Calculations on the carbon–silicon complex (C_Al–Si_Al) in α-Al2O3 (R-3c) (charge 0, C3 symmetry, local vibrational mode: the only one) with r²SCAN yield a share of the mode's kinetic energy (on the defect's C) of 0.75, a share of the mode's kinetic energy (on an O 1.50 Å from the defect's C) of 0.07, a share of the mode's kinetic energy (on an O 1.51 Å from the defect's C, the higher in share of 2 such) of 0.07, a share of the mode's kinetic energy (on an O 1.51 Å from the defect's C, the lower in share of 2 such) of 0.07 and an angle of the motion from the c axis (for the defect's C) of 1 degrees.

Calculations on Lu on Hf's site next to Si on Hf's site in monoclinic HfO2 (P21/c) (charge -1, C1 symmetry, local vibrational mode: the 2nd highest of 2, mainly a stretch of O-Si) with r²SCAN (remark: may lie within the host's longitudinal optical band) yield a share of the mode's kinetic energy (on an O 1.66 Å from the defect's Si) of 0.54, a share of the mode's kinetic energy (on the defect's Si) of 0.23 and a share of the mode's kinetic energy (on an O 1.69 Å from the defect's Si) of 0.09.

Calculations on the carbon–hydrogen complex (C_i–H_i) in cubic diamond (C) (charge +1, Cs symmetry, local vibrational mode: the 3rd highest of 6 found about its light atoms, a bend or wag of H across its bond to C) with r²SCAN yield a share of the mode's kinetic energy (on the defect's H) of 0.51, a share of the mode's kinetic energy (on the defect's C) of 0.27, a share of the mode's kinetic energy (on a C 1.30 Å from the defect's C) of 0.20 and an angle of the motion from a ⟨100⟩ direction (for the defect's H) of 13 degrees.

With r²SCAN, we obtain for the hafnium–hydrogen complex (Hf_Si–H_i) in low quartz (SiO2) (charge -1, C1 symmetry, local vibrational mode: the 2nd highest of 4) a share of the mode's kinetic energy (on the defect's H) of 0.90, a share of the mode's kinetic energy (on an O 2.16 Å from the defect's H) of 0.04, a share of the mode's kinetic energy (on a nearby O) of 0.02 and an angle of the motion from the c axis (for the defect's H) of 71 degrees.

Calculations on the phosphorus–vacancy complex (P_Si–Vac_Si) in β-Si3N4 (charge -3, Cs symmetry, local vibrational mode: the 2nd highest of 3 found about its light atoms, mostly of atoms other than the defect's P, in a phonon gap) with r²SCAN (remark: further local modes may be missing) yield a share of the mode's kinetic energy (on an N 1.72 Å from the defect's P, the higher in share of 2 such) of 0.39, a share of the mode's kinetic energy (on an N 1.72 Å from the defect's P, the lower in share of 2 such) of 0.26 and a share of the mode's kinetic energy (on the defect's P) of 0.05.

Calculations on the manganese–hydrogen complex (Mn_Ga–H_i) in wurtzite GaN (P6_3mc) (charge 0, C3v symmetry, local vibrational mode: the highest of 3, mainly a stretch of N-H) with r²SCAN yield a share of the mode's kinetic energy (on the defect's H) of 0.94, a share of the mode's kinetic energy (on an N 1.02 Å from the defect's H) of 0.06 and an angle of the motion from the c axis (for the defect's H) of 0 degrees.

Calculations on Te on Si's site next to interstitial N in diamond cubic Si (Fd-3m) (charge +1, Cs symmetry, local vibrational mode: the 3rd highest of 3, mostly of atoms other than the defect's N) with r²SCAN yield a share of the mode's kinetic energy (on a Si 1.76 Å from the defect's N) of 0.47, a share of the mode's kinetic energy (on a Si 1.74 Å from the defect's N) of 0.22, a share of the mode's kinetic energy (on a Si 1.71 Å from the defect's N) of 0.19 and a share of the mode's kinetic energy (on the defect's N) of 0.05.

With r²SCAN, we obtain for the carbon–magnesium complex (C_O–Mg_Zr) in monoclinic ZrO2 (charge +4, at a 3-fold site of O, C1 symmetry, local vibrational mode: the 3rd highest of 3, mostly of atoms other than the defect's C) a share of the mode's kinetic energy (on an O 1.31 Å from the defect's C) of 0.39, a share of the mode's kinetic energy (on an O 1.27 Å from the defect's C) of 0.29, a share of the mode's kinetic energy (on an O 1.26 Å from the defect's C) of 0.29 and a share of the mode's kinetic energy (on the defect's C) of 0.03.

Calculations on Si on Y's site next to a vacancy of Y in cubic Y2O3 (Ia-3) (charge -2, C1 symmetry, local vibrational mode: the 2nd highest of 4, mainly a stretch of O-Si) with r²SCAN yield a share of the mode's kinetic energy (on an O 1.69 Å from the defect's Si, the highest in share of 3 such) of 0.46, a share of the mode's kinetic energy (on the defect's Si) of 0.36, a share of the mode's kinetic energy (on an O 1.69 Å from the defect's Si, the 2nd highest in share of 3 such) of 0.06, a share of the mode's kinetic energy (on an O 1.69 Å from the defect's Si, the 3rd highest in share of 3 such) of 0.05 and an angle of the motion from a ⟨110⟩ direction (for the defect's Si) of 6 degrees.

Calculations on the carbon–fluorine complex (C_Si–F_C) in 4H-SiC (P6_3mc) (4H polytype, charge 0, Cs symmetry, local vibrational mode: the only one, mostly of atoms other than the defect's C and F, in a phonon gap) with r²SCAN yield a share of the mode's kinetic energy (on a C 1.57 Å from the defect's C) of 0.44, a share of the mode's kinetic energy (on a nearby C, the higher in share of 2 such) of 0.15, a share of the mode's kinetic energy (on a nearby C, the lower in share of 2 such) of 0.09 and a share of the mode's kinetic energy (on the defect's C) of 0.04.

With r²SCAN, we obtain for the carbon–hydrogen complex (C_O–H_i) in monoclinic HfZrO4 (Pc) (polar orthorhombic phase, Hf and Zr in alternate (001) planes, charge -1, at a 4-fold site of O, C1 symmetry, local vibrational mode: the 2nd highest of 3, a bend or wag of H across its bond to C) a share of the mode's kinetic energy (on the defect's H) of 0.97.

Calculations on oxygen-site nitrogen in wurtzite ZnO (charge -1, C3v symmetry, local vibrational mode: the 2nd highest of 3, mainly a stretch of Zn-N) with r²SCAN yield a share of the mode's kinetic energy (on the defect's N) of 0.81, a share of the mode's kinetic energy (on a Zn 1.92 Å from the defect's N) of 0.06 and an angle of the motion from the c axis (for the defect's N) of 4 degrees.

With r²SCAN, we obtain for the nitrogen–hydrogen complex (N_O–H_i) in hafnon (HfSiO4) (charge +2, C1 symmetry, local vibrational mode: the 3rd highest of 4, an asymmetric O-N-Si stretch, in a phonon gap) a share of the mode's kinetic energy (on the defect's N) of 0.53, a share of the mode's kinetic energy (on an O 1.51 Å from the defect's N) of 0.22, a share of the mode's kinetic energy (on the defect's H) of 0.10, a share of the mode's kinetic energy (on a Si 1.83 Å from the defect's N) of 0.06 and an angle of the motion from the c axis (for the defect's N) of 81 degrees.

With r²SCAN, we obtain for the beryllium–carbon complex (Be_Ga–C_O) in beta-Ga2O3 (C2/m) (charge +3, at a 6-fold site of Ga and a 4-fold site of O, C1 but nearly Cs symmetry, local vibrational mode: the highest of 3, an asymmetric O-C-O stretch) a share of the mode's kinetic energy (on the defect's C) of 0.68, a share of the mode's kinetic energy (on an O 1.29 Å from the defect's C, the higher in share of 2 such) of 0.17 and a share of the mode's kinetic energy (on an O 1.29 Å from the defect's C, the lower in share of 2 such) of 0.13.

Calculations on the hydrogen–oxygen complex (H_i–O_i) in zinc blende SiGe (an ordered alloy, charge -1, Cs symmetry, local vibrational mode: the 8th highest of 8, mostly of atoms other than the defect's H and O, in a phonon gap) with r²SCAN yield a share of the mode's kinetic energy (on a Si 1.60 Å from the defect's H) of 0.46, a share of the mode's kinetic energy (on a nearby Ge, the highest in share of 3 such) of 0.12, a share of the mode's kinetic energy (on a nearby Ge, the 2nd highest in share of 3 such) of 0.12, a share of the mode's kinetic energy (on a nearby Ge, the 3rd highest in share of 3 such) of 0.08, a share of the mode's kinetic energy (on a Ge 1.81 Å from the defect's O) of 0.06 and a share of the mode's kinetic energy (on the defect's O) of 0.05.

With r²SCAN, we obtain for sulfur-site carbon in molybdenite (MoS2) (P6_3/mmc) (2H polytype, at the measured lattice, charge 0, C3v symmetry, local vibrational mode: the 2nd highest of 2) a share of the mode's kinetic energy (on the defect's C) of 0.84, a share of the mode's kinetic energy (on a Mo 2.02 Å from the defect's C, the higher in share of 2 such) of 0.05, a share of the mode's kinetic energy (on a Mo 2.02 Å from the defect's C, the lower in share of 2 such) of 0.04, a share of the mode's kinetic energy (on a Mo 2.01 Å from the defect's C) of 0.04 and an angle of the motion from the c axis (for the defect's C) of 7 degrees.